DFT results

r2SCAN shifted to the HSE06 gap run on YCuOS (Pmmn, no. 59) finished: theoretical absorption threshold measured from the band-gap energy = 0.08 eV, direct absorption onset at α = 10 μm⁻¹ = 3.94 eV, α at 589 nm (direct transitions only) = 0.00 per μm, η_max of an ideal 0.5 μm thick solar cell (direct transitions only) = 9.8 %
r2SCAN shifted to the HSE06 gap run on AuF2 (I4/mcm) finished: theoretical absorption threshold measured from the band-gap energy = 0.16 eV, direct absorption onset at α = 10 μm⁻¹ = 2.22 eV, α at 589 nm (direct transitions only) = 2.9 per μm, η_max of an ideal 0.5 μm thick solar cell (direct transitions only) = 20.3 %
r2SCAN shifted to the HSE06 gap with spin–orbit coupling run on Cs2US2Cl4 (C2/m) finished: theoretical absorption threshold measured from the band-gap energy = 0.07 eV, direct absorption onset at α = 10 μm⁻¹ = 4.04 eV, α at 589 nm (direct transitions only) = 0.00 per μm, η_max of an ideal 0.5 μm thick solar cell (direct transitions only) = 10.6 %
r2SCAN shifted to the HSE06 gap run on LaInOSe2 (Aem2, no. 39) finished: theoretical absorption threshold measured from the band-gap energy = 0.25 eV, direct absorption onset at α = 10 μm⁻¹ = 3.27 eV, α at 589 nm (direct transitions only) = 1.1 per μm, η_max of an ideal 0.5 μm thick solar cell (direct transitions only) = 18.3 %
r2SCAN shifted to the HSE06 gap run on rubidium rhodium sulfide RbRh5S8 (C2/m, no. 12) finished: theoretical absorption threshold measured from the band-gap energy = 0.32 eV, direct absorption onset at α = 10 μm⁻¹ = 1.81 eV, α at 589 nm (direct transitions only) = 22 per μm, η_max of an ideal 0.5 μm thick solar cell (direct transitions only) = 21.9 %
r2SCAN+rVV10 shifted to the HSE06 gap run on rubidium yttrium neptunium selenide Rb2YNpSe4 (P2/m, no. 10) finished: theoretical absorption threshold measured from the band-gap energy = 0.03 eV, direct absorption onset at α = 10 μm⁻¹ = 2.39 eV, α at 589 nm (direct transitions only) = 6.3 per μm, η_max of an ideal 0.5 μm thick solar cell (direct transitions only) = 28.3 %
r2SCAN+rVV10 shifted to the HSE06 gap run on potassium copper technetium chloride KCu2TcCl8 (P-1, no. 2) finished: theoretical absorption threshold measured from the band-gap energy = 0.02 eV, direct absorption onset at α = 10 μm⁻¹ = 1.04 eV, α at 589 nm (direct transitions only) = 3.0 per μm, η_max of an ideal 0.5 μm thick solar cell (direct transitions only) = 28.2 %
r2SCAN shifted to the HSE06 gap run on strontium silver oxide Sr5AgO6 (C2/m, no. 12) finished: theoretical absorption threshold measured from the band-gap energy = 0.04 eV, direct absorption onset at α = 10 μm⁻¹ = 2.06 eV, η_max of an ideal 0.5 μm thick solar cell (direct transitions only) = 23.8 %